When CuS [P42/mmc] (+0.5% uniaxial strain along [110]) is calculated with MACE-MPA-0 (machine-learned potential), the energy relative to the unstrained cell is 0.027 meV/atom and the uniaxial stress, positive in tension is 0.102 GPa.

We ran Stillinger-Weber (force field) on CdHgZnS₃ [P3m1] ((0001)-plane biaxial strain: +2%) and found that its volume is 23.6 Å³ per atom.

When TiTaCoAl3 [Amm2] is calculated with PBEsol, the formation energy is -0.31 eV per atom.

We ran rSCAN on Ge₄SSe₂Te [Pm] and found that its calculated band gap is 0.73 eV.

When tungsten trioxide (WO₃) [P4̄2₁m] is calculated with PBEsol (remark: doubtful: it includes the strain energy of another functional's geometry), the formation energy is -2.20 eV per atom. Experiment gives WO3 (P21/c) a formation enthalpy of -200 kcal/mol.

When Al₃PAs₂ [P3m1] is calculated with PBEsol, the hole mass (harmonic mean over directions) is 0.255 m_e, the shear modulus (Hill average) is 41.71 GPa, the Young's modulus (Hill average) is 105.8 GPa, the elastic constant C11 is 139.8 GPa and the elastic constant C12 is 48.76 GPa.

We ran PBE+D3(BJ) on ZrSnS₄ [P2/m] (ε_[001] = +1%, uniaxial) and found that its energy relative to the unstrained cell is 0.639 meV/atom and its uniaxial stress, positive in tension is 0.960 GPa.

We ran PBE+U on Sr₂MnVO₆ [C2/m] and found that its volume is 12.1 Å³ per atom.

When monoclinic indium monoselenide is calculated with PBE+D3(BJ), the shear modulus (Hill average) is 18.73 GPa, the Young's modulus (Hill average) is 47.33 GPa and the energy relative to the P-6m2 structure is -2.33 meV/atom.

We ran revPBE on MnFePtNi₉ [P4mm] and found that its density of states within about 0.4 eV of the Fermi level is 1.107 states/eV per atom, its spin polarisation near the Fermi level is -41.72 % and its largest spin moment on one atom is 3.289 μB.

When wurtzite lithium bromide is calculated with HSE06@PBE, the calculated band gap is 6.07 eV. Experiment gives LiBr (Fm-3m) a band gap of 7.9 eV.

When layered lithium cobalt oxide is calculated with PBE, the lattice constant a is 2.848 Å, the lattice constant c is 14.01 Å, the density is 4.956 g/cm³, the mean distance to the nearest neighbour is 1.977 Å, the shortest distance from O to its first shell of neighbours is 1.933 Å and the longest distance from O to its first shell of neighbours is 2.107 Å. In experiments on LiCoO2 (R-3m), a = 2.816, c = 14.05 Å (layered α-NaFeO2 type (HT), powder, hydrothermally synthesised, XRD) and the density is 5.1 g/cm³ (layered, theoretical density).

When ordered Ge₀.₁₂₅Si₀.₈₇₅C [P3m1] is calculated with PBE, the calculated band gap is 1.95 eV.

When KBTe₂ [Cm] (at p = 5 GPa) is calculated with PBE, the density of states within about 0.2 eV of the Fermi level is 0.338 states/eV per atom and the mean Fermi velocity is 5.176 10⁵ m/s.

We ran PBE on CaMnN₂ [P6₃/mmc] ((112̄0)-plane biaxial strain: +0.5%) and found that its strain normal to the (11-20) plane is -0.271 %.

When NaNiGeO₄ [P2₁2₁2₁] is calculated with PBE+U, the largest spin moment on one atom is 2.120 μB.